Compound; Space group; System; Theory; Remark; Ordinary weak-field Hall coefficient at 295 K (negative if electron-like) (field along a) [×10⁻¹⁰ m³/C]; Ordinary weak-field Hall coefficient at 295 K (negative if electron-like) (field along c) [×10⁻¹⁰ m³/C]; Ordinary weak-field Hall coefficient at 295 K (negative if electron-like) (averaged over directions) [×10⁻¹⁰ m³/C]
TlPt5As; P4/mmm, no. 123; r2SCAN structure; LAK + Boltzmann transport with a constant mean free path; "the same calculation in r2SCAN missed its lab check; a component's sign depends on the scattering that is assumed"; -4.94; 24.6; 4.92